HSE06 gives a random alloy of Ba$_4$Nb$_{0.75}$Ta$_{1.25}$O$_9$ [P6$_3$/m, hexagonal] an energy gap to the conduction band edge at the Γ point of 5.58 eV.
r²SCAN+rVV10 gives a (102)-oriented surface of BaMnSbF [P4/nmm, tetragonal] (terminated by MnF over Sb) a shift of the outer F atoms toward the vacuum, relative to the slab midplane of -0.10 Å and a shift of the outer Mn atoms toward the vacuum, relative to the slab midplane of -0.33 Å.
r2SCAN predicts that a (101)-oriented surface of gamma''-NbNi$_3$ (terminated by a half-occupied layer of Ni over Ni and Nb) has a workfunction of 4.6 eV.
r²SCAN+rVV10 predicts that a (101)-oriented surface of BiInTe [Pnma, orthorhombic] (terminated by Te over InTe, from the bulk band edges) has an EA of 4.4 eV.
r2SCAN predicts that a dilute Al solute in LaAsS [Pnma, orthorhombic] (remark: it replaces La) has a solution enthalpy at the solid solubility limit of 1.80 eV and a volume change of -6.2 Å³ per solute atom.
RPA+ on r²SCAN's orbitals predicts that S migration by the vacancy mechanism in La2O3 (hexagonal, on O's site, paired with a vacancy of O, charge +2) (remark: this method missed its lab check) has a ΔE$_m$ for migration in the (0 0 1) plane of 1.76 eV.
r2SCAN predicts that a dilute Si solute in Ni$_3$Rh$_3$S$_8$ [R$\bar{3}$m, rhombohedral] (remark: it replaces Rh; with a chemical potential of -0.93 eV for the replaced atom) has a solution enthalpy referenced to the pure solute element of -1.34 eV.
r²SCAN with HSE06 band edges predicts that an O substitutional on P ($\mathrm{O_{P}}$) in GaP (defect formation energy minimized over growth conditions) has an E$_{form}$ at the VBM (q = +1) of 1.14 eV, an E$_{form}$ at the VBM (q = 0) of 2.34 eV and an E$_{form}$ at the VBM (q = -1) of 3.97 eV.
r2SCAN gives the (100) surface of CaPd3V4O12 [Im-3] (ending in CaPd3O4 over 2 O) a workfunction of 4.3 eV.
r²SCAN+rVV10 with HSE06 band edges predicts that a Si substitutional on B ($\mathrm{Si_{B}}$) in K$_3$BAs$_2$ [C2/c, monoclinic] has a number of unpaired spins in charge state +1 of 0.00, a number of unpaired spins in charge state 0 of 1 and a number of unpaired spins in charge state -1 of 0.00.
r²SCAN with HSE06 band edges predicts that La on Ca's site in CaMg2N2 [P-3m1] (in the growth that favours it most) (remark: further charges may be stable) has a formation energy with the Fermi level at midgap of 0.07 eV.
r2SCAN gives the (10-1) surface of Zr2TaC2 [C2/c] (ending in Zr2TaC2 over Zr2TaC2) a direction-averaged surface stress (tensile positive) of 2.5 N/m.
r2SCAN predicts that a random alloy of Fe$_{0.75}$Cr$_{0.25}$ [Im$\bar{3}$m, cubic] (remark: One of its two starts of the spins gave no result, and may have been far lower, so its energies are only upper limits) has an average sphere-integrated spin moment magnitude per Cr atom of 2.15 μ_B and an average sphere-integrated spin moment magnitude per Fe atom of 2.70 μ_B.
r2SCAN gives the (001) surface of LaSc3(BO3)4 [C2/c] (ending in 2 O over Sc and, on the other side, ending in O over O and B) a mean surface excess energy per unit area of 0.92 J/m2, an occupied surface-state energy relative to the VBM of 0.71 eV and an azimuthally averaged mean surface stress (tensile > 0) of 1.3 N/m.
DD-RSH-CAM predicts that N on In's site in InAlN2 [Pmc21] has a charge-state transition level (2+/+) referenced to the VBM of 0.97 eV, a charge-state transition level (2+/+) under the CBM of 1.92 eV, a charge-state transition level (+/0) referenced to the VBM of 1.58 eV, a charge-state transition level (+/0) under the CBM of 1.31 eV, a charge-state transition level (0/−) referenced to the VBM of 2.30 eV and a charge-state transition level (0/−) under the CBM of 0.59 eV.
r2SCAN gives a dilute Bi solute in L10 CoPt (remark: it replaces Co; with a chemical potential of -0.1 eV for the replaced atom) a solution enthalpy referenced to the pure solute element of 1.28 eV.